Calculated properties

* monoclinic HfO2 [P21/c], La on Hf's site next to Lu on Hf's site, charge -1, spin 1/2, about C1 symmetry, nucleus: Hf with 7 O at 2.04 to 2.22 Å, 3.03 Å from the atom with the most spin: DD-PBE0 on HSE06 geometries (remark: this charge is never the stable one; the isotropic part lacks core polarization) isotropic component of the ¹⁷⁷Hf hyperfine tensor -6.60 MHz, ¹⁷⁷Hf anisotropic hyperfine parameter b (A∥ = a + 2b) -0.33 MHz
* hafnium zirconate [Pc, #7], complex of a Ti dopant on a Hf site and H at an interstitial site (Ti_{Hf}–H_{i}), polar orthorhombic phase, Hf and Zr in alternate (001) planes, charge 0, spin 1/2, about C1 symmetry, nucleus: Hf with 7 O at 2.02 to 2.26 Å, 3.99 Å from the atom with the most spin: r2SCAN on HSE06 geometries (remark: hardly checked against measurements for such a metal; the isotropic part lacks core polarization) isotropic component of the ¹⁷⁷Hf hyperfine tensor 1.47 MHz, ¹⁷⁷Hf anisotropic hyperfine parameter b (A∥ = a + 2b) 0.13 MHz